DFT-r2SCAN gives crystalline Nb3HfN4 on amorphous HfO2 (remark: a learned potential made the glass) a vacuum work function of the separated metal slab of 2.885 eV and a work of adhesion Wad for rigid separation of 2.432 J m⁻².
r²SCAN+rVV10 gives hexagonal chromium aluminum carbide (0001) on a trigonal lanthanum oxyselenide (01-11) substrate (remark: this method failed a lab check: work of separation) a work of separation of 1.71 J m⁻².
DFT-r2SCAN predicts that TiGa3 on diamond(110) has an interface energy per unit area of 3.41 J m⁻².
r²SCAN+rVV10 gives hexagonal scandium diboride (10-11) on a cubic yttrium oxide (110) substrate (remark: this method failed a lab check: work of separation) a work of separation of 1.56 J m⁻².